First-principles data

- Be2Li2S3 [C2/c]: r²SCAN shifted to the HSE06 gap direct absorption edge (α = 1 μm⁻¹) 5.35 eV, calculated absorption onset energy minus bandgap 0.63 eV, direct absorption edge (α = 10 μm⁻¹) 5.78 eV, coefficient of direct absorption for 589 nm light 0.00 per μm, ideal solar cell efficiency for a 0.5 μm thick absorber with direct absorption only 0.0 %